DFT results

We ran r²SCAN on Ca<sub>2</sub>AgAu (Pmc2<sub>1</sub>) and found that its 44 component of the elastic stiffness tensor in Voigt notation is 17.3 GPa, its 55 component of the elastic stiffness tensor in Voigt notation is 26.7 GPa and its 66 component of the elastic stiffness tensor in Voigt notation is 25.2 GPa.
When Ca<sub>2</sub>NbN<sub>3</sub> (C2/c) is calculated with r²SCAN, the 11 component of the elastic stiffness tensor in Voigt notation is 263 GPa, the 12 component of the elastic stiffness tensor in Voigt notation is 71.8 GPa, the 13 component of the elastic stiffness tensor in Voigt notation is 59.0 GPa, the 22 component of the elastic stiffness tensor in Voigt notation is 166 GPa, the 23 component of the elastic stiffness tensor in Voigt notation is 116 GPa and the 33 component of the elastic stiffness tensor in Voigt notation is 198 GPa.
We ran r²SCAN on Ag2Zn4Ga (C2/m) and found that its 44 component of the elastic stiffness tensor in Voigt notation is 46.3 GPa, its 55 component of the elastic stiffness tensor in Voigt notation is 28.9 GPa, its 66 component of the elastic stiffness tensor in Voigt notation is 33.0 GPa, its 15 component of the elastic stiffness tensor in Voigt notation is -0.4 GPa, its 25 component of the elastic stiffness tensor in Voigt notation is 9.7 GPa and its 35 component of the elastic stiffness tensor in Voigt notation is -12.9 GPa.
We ran r²SCAN on Ca<sub>3</sub>Ni<sub>7</sub>Zn<sub>2</sub> (R-3m) and found that its 11 component of the elastic stiffness tensor in Voigt notation is 166 GPa, its 12 component of the elastic stiffness tensor in Voigt notation is 75.2 GPa, its 13 component of the elastic stiffness tensor in Voigt notation is 71.3 GPa, its 33 component of the elastic stiffness tensor in Voigt notation is 198 GPa, its 44 component of the elastic stiffness tensor in Voigt notation is 44.9 GPa and its 14 component of the elastic stiffness tensor in Voigt notation is 8.3 GPa.